Simulation summary

## BaSrInNbO6 [F-43m]
HSE06 results
calculated direct band gap: 5.24 eV

## Cs2AgNbS4 [Fddd], (012) surface
r2SCAN results
surface energy σ: 0.2 J m⁻²